When a surface Hf atom (bonded to 6 O, and to O of the adsorbate; 1.6 Å below the adsorbate-free surface's top heavy atom) beside the adsorbed product of the step O-H* + O-Hf(OH)3* → (O)2Hf(OH)2* + H2O (earlier: HfCl4 binds at O-H and loses Cl as HCl, then H2O replaces the grafted group's Cl with OH, releasing HCl (three times)) on hydroxylated (-111) surface of monoclinic HfO2 with 2.3 terminal and 2.3 bridging OH groups per nm² (coverage 0.76 per nm²) is calculated with PBEsol ΔSCF on r2SCAN+rVV10 geometries (remark: its lab check passed, but had no case like this; its calibration, in a metal, may not carry over; the product may have lower forms; less sure for a transition metal in a compound), the binding energy Eb of the hafnium 4f7/2 level with respect to the vacuum level of the surface without adsorbates (calibrated to one measured line) is 21.25 eV.